crystal  system  method  remark  interatomic distance between bonded O and S atoms [Å]  interatomic distance of the O-Ti bond (adsorbate to substrate) [Å]  perpendicular height above the outermost heavy atom of the adsorbate-free substrate [Å]
clean TiN(100)  O atom (bonded to S, and to Ti of the surface) of intact adsorbed SOCl2, surface concentration Γ = 0.86 nm⁻²  r2SCAN+rVV10  partly dissociated, with a bond stretched by over 18%; at best metastable, as a reacted form is lower  1.55  1.96  2.0